ErThAu2 (Pmma, No. 51), m/n superlattice, m = 1, n = 1; PBEsol; mass per unit volume: 13.50 g/cc; ⟨d_NN⟩: 2.993 Å; unit cell dimension a: 4.630 Å; unit-cell parameter b: 3.819 Å; c-axis length: 11.04 Å; average distance from Th to its 7 nearest neighbors: 3.099 Å
YTaSiGe (Pc), 2 + 2 superlattice; r²SCAN; mass per unit volume: 8.374 g/cc; ⟨d_NN⟩: 2.606 Å; unit cell dimension a: 7.739 Å; unit-cell parameter b: 5.375 Å; c-axis length: 7.066 Å; conventional-cell β: 90.03 °
Mg3SbAs (P2/m), 1 + 1 superlattice; PBEsol; mass per unit volume: 3.812 g/cc; ⟨d_NN⟩: 2.731 Å; unit cell dimension a: 6.939 Å; unit-cell parameter b: 4.428 Å; c-axis length: 7.647 Å; conventional-cell β: 90.80 °
TiMoSe2S2 (P-6m2), 2 + 2 superlattice; rev-vdW-DF2; mass per unit volume: 5.167 g/cc; ⟨d_NN⟩: 2.488 Å; unit cell dimension a: 3.316 Å; c-axis length: 12.35 Å; average distance from S to its 3 nearest neighbors: 2.436 Å; average distance from Se to its 3 nearest neighbors: 2.540 Å
Sn2SSeTe2 (P3m1, No. 156); PBE+D3(BJ); mass per unit volume: 6.242 g/cc; ⟨d_NN⟩: 2.784 Å; unit cell dimension a: 3.901 Å; c-axis length: 12.18 Å; average distance from Sn to its 6 nearest neighbors: 2.824 Å
ZrTiSiGe (P21, No. 4), m/n superlattice, m = 2, n = 2; PBE; mass per unit volume: 5.863 g/cc; ⟨d_NN⟩: 2.573 Å; unit cell dimension a: 6.834 Å; unit-cell parameter b: 5.243 Å; c-axis length: 7.582 Å; conventional-cell β: 90.03 °
ZrHfTiPdSi4 (Pm, No. 6), m/n superlattice, m = 1, n = 1; PBEsol; mass per unit volume: 7.089 g/cc; ⟨d_NN⟩: 2.521 Å; unit cell dimension a: 5.164 Å; unit-cell parameter b: 3.761 Å; c-axis length: 6.483 Å; conventional-cell β: 93.81 °
LaGdPt2Bi2 (P-4m2, No. 115), m/n superlattice, m = 1, n = 1; PBE; mass per unit volume: 11.25 g/cc; ⟨d_NN⟩: 2.968 Å; unit cell dimension a: 4.867 Å; c-axis length: 6.881 Å; average distance from Gd to its 4 nearest neighbors: 2.943 Å; average distance from La to its 4 nearest neighbors: 3.018 Å
In2AlGaO6 (R3, No. 146), m/n superlattice, m = 1, n = 1; PBE; mass per unit volume: 6.353 g/cc; ⟨d_NN⟩: 1.976 Å; unit cell dimension a: 5.265 Å; c-axis length: 13.80 Å; average distance from Al to its 6 nearest neighbors: 1.964 Å; average distance from Ga to its 6 nearest neighbors: 2.053 Å
ZrTiSi2N4O2 (P1, No. 1), m/n superlattice, m = 1, n = 1; PBE; mass per unit volume: 3.187 g/cc; ⟨d_NN⟩: 1.731 Å; unit cell dimension a: 5.316 Å; unit-cell parameter b: 5.580 Å; c-axis length: 5.681 Å; average distance from Zr to its 5 nearest neighbors: 2.145 Å
HfSnCl8 (P2, No. 3), m/n superlattice, m = 1, n = 1; r2SCAN+D3(BJ); mass per unit volume: 3.595 g/cc; ⟨d_NN⟩: 2.377 Å; unit cell dimension a: 6.167 Å; unit-cell parameter b: 7.288 Å; c-axis length: 6.295 Å; conventional-cell β: 108.5 °
TiWAl2Co2 (P-4m2, No. 115), m/n superlattice, m = 2, n = 2; PBE; mass per unit volume: 8.308 g/cc; ⟨d_NN⟩: 2.490 Å; unit cell dimension a: 4.879 Å; c-axis length: 6.777 Å; average distance from Co to its 6 nearest neighbors: 2.383 Å; average distance from Al to its 6 nearest neighbors: 2.468 Å